Q: What does DFT-r2SCAN give for triclinic C3PO2 (space group No. 1)?
A: The average volume per atom is 12.1 Å3/atom.

Task: estimate the DFT-r2SCAN result for double perovskite NbLuBa2O6.
Answer: average volume per atom 14.7 Å3/atom

Q: What does DFT-HSE06 give for rhombohedral LiHF2 (space group No. 166)?
A: The average volume per atom is 8.5 Å3/atom.

Task: estimate the DFT-PBE result for orthorhombic LuTlRbF5 (space group No. 20).
Answer: average volume per atom 19.4 Å3/atom

Q: What does DFT-PBE give for UTa5Si3 (space group Fmmm)?
A: The average volume per atom is 17.1 Å3/atom.

Q: What does DFT-r2SCAN give for hexagonal Sn2V6TaGe4 (space group No. 191)?
A: The average volume per atom is 15.9 Å3/atom.

Q: What does r2SCAN+rVV10 give for trigonal GaGeTe (space group No. 164)?
A: The average volume per atom is 27.7 Å3/atom.

Task: estimate the DFT-r2SCAN result for ScZrSb (space group I4/mmm).
Answer: average volume per atom 23.1 Å3/atom

Q: What does PBE0 give for monoclinic Si3O4BrCl3 (space group No. 5)?
A: The average volume per atom is 29.2 Å3/atom.

Task: estimate the r2SCAN+rVV10 result for tetragonal TiCuBr6 (space group No. 113).
Answer: average volume per atom 30.6 Å3/atom

Q: What does DFT-r2SCAN give for orthorhombic OsKCs2O6 (space group No. 63)?
A: The average volume per atom is 18.7 Å3/atom.

Task: estimate the DFT-r2SCAN result for GdAgSn2 (space group P4/mmm).
Answer: average volume per atom 23.7 Å3/atom